Computed values

- ordered Ta$_{1.5}$Nb$_{0.5}$O$_5$ (Cm), biaxially strained by -1.5% in the (100) plane: RPBE hole mass (harmonic mean over directions) 1.870 m_e
- 3R-molybdenum diselenide (R3m): LDA hole mass (harmonic mean over directions) 0.913 m_e [measured: MoSe2 (phase not stated): hole mass 0.67 m_e (monolayer, spin-resolved, lighter of two spin-split valence bands)]
- Li$_2$O$_6$SbV (R$\bar{3}$): vdW-DF-C09 hole mass (harmonic mean over directions) 1.977 m_e, shear modulus (Hill average) 95.76 GPa, Young's modulus (Hill average) 238.0 GPa, elastic constant C11 276.6 GPa, elastic constant C12 60.18 GPa
- GeIn$_8$O$_{16}$Si (P$\bar{1}$), under 4 GPa: TPSS (remark: doubtful) hole mass (harmonic mean over directions) 5.106 m_e
- O$_6$Pb$_2$SnZr (P4mm), ε = -3.6% along [001], all other strain components zero: PBEsol hole mass (harmonic mean over directions) 0.623 m_e, energy relative to the unstrained cell 15.76 meV/atom, uniaxial stress, positive in tension -10.40 GPa
- AgI$_6$LuRb$_2$ (Fm$\bar{3}$m): PBEsol hole mass (harmonic mean over directions) 0.467 m_e
- SrCaSn2O6 (Fm-3m), at 5 GPa: PBEsol (remark: doubtful) hole mass (harmonic mean over directions) 0.981 m_e
- GeSiN2O (Cc), -2% uniaxial strain along [010]: PBEsol (remark: doubtful) hole mass (harmonic mean over directions) 1.830 m_e